Calculations on the (100) surface of SrPd2Au4 (space group I4/mmm) (7.0 Å film) with PET-OMat-S (machine-learned potential) yield a surface energy of 0.83 J/m^2.